First-principles data

optB88-vdW//r2SCAN+rVV10 run on bare Ir(111), reaction HfCl4 → HfCl3* + Cl* at a full inhibitor layer of butanethiol (bound by BuSH → C4H9S* + ½ H2; 5.7 per nm²), less one molecule per cell,, 1.59 nm² cell (remark: not checked against measurements) finished: ΔE‡ relative to the separated reactants = 0.49 eV, transition-state energy relative to the adsorbed state = 1.31 eV, change in transition-state energy due to the inhibitor (inhibited − uninhibited, most favorable site on each) = 1.78 eV, E(adsorbed products) − E(separated reactants) = -0.40 eV
optB88-vdW//r2SCAN+rVV10 run on bare TiN(100), reaction [C6H5N]H* + AlHMe2 → [C6H5N]AlHMe* + CH4 (AlHMe2 = hydridodimethylaluminium) at a full inhibitor layer of aniline (bound by aniline → C6H6N* + ½ H2; 4.5 per nm²), 1.78 nm² cell (remark: not checked against measurements; the top may be a constrained point on the way into the layer) finished: ΔE‡ relative to the separated reactants = 0.60 eV
optB88-vdW//r2SCAN+rVV10 run on hydroxylated wz-ZnO(0001) slab with a bridging OH surface density of 5.6 nm⁻², reaction MoF6 → MoF5* + F*, supercell area of 1.08 nm² (remark: r2SCAN+rVV10 missed its lab check on barriers; other bonds change too; the polar slab has an unscreened field) finished: ΔE‡ relative to the separated reactants = -2.81 eV
r2SCAN+rVV10 run on distorted bare cubic TaN(100) surface, reaction MoCl5 → MoCl4* + Cl* at a full inhibitor layer of butylphosphonic acid (bound by BuPO3H2 → PC4H10O3* + ½ H2; 5.2 per nm²), supercell area of 1.54 nm² (remark: not checked against measurements; a structure isn't fully relaxed; from a constrained structure, not a true saddle; the ideal slab's distortion is peculiar to this cell) finished: ΔE‡ relative to the separated reactants = 3.15 eV, change in transition-state energy due to the inhibitor (inhibited − uninhibited, most favorable site on each) = 10.54 eV